Computed values

- Sr2MgWO6 (space group Fm-3m): r2SCAN+rVV10 crystal density 6.49 g/cm3, decomposition energy (negative if stable) 6 meV per atom, atomization energy per atom 6.19 eV per atom
- vacancy-ordered double perovskite K2PdCl6 (space group Fm-3m): HSE06 hybrid DFT calculated band-gap energy 2.16 eV
- YBi2Te (space group P4/nmm): r2SCAN+rVV10 crystal density 8.45 g/cm3, decomposition energy (negative if stable) 133 meV per atom, atomization energy per atom 3.75 eV per atom, D(EF) 0.66 per eV per atom
- OsIrAl2 (space group Fm-3m): DFT (PBEsol) magnetic moment per atom 0.00 Bohr magnetons per atom